DFT results

| Compound | Case | Functional | Remark | Transition-state energy (relative to the free gas and the empty glass) [eV] | Activation barrier (from the molecule's lowest state beside the bond) [eV] |
|---|---|---|---|---|---|
| porous organosilicate glass (SiCOH) with two methyl groups to three Si (modelled as Si27C18O45H54) | reaction Si-CH3 + HBr → Si-Br + CH4 of one molecule with one Si-CH3 bond, at one 1.84 Å bond picked as typical, with the attacked Si bonded to 3 O and 1 C, and the leaving C to 3 H and 1 Si at angles of 110°, 110° and 112° to the bond | PBE0-D3(BJ) on r2SCAN+rVV10 geometries | barely checked against measurements; the glass is a bond-switching model; probably about 0.2 eV too low, to judge by coupled cluster on molecules | 1.67 | 2.02 |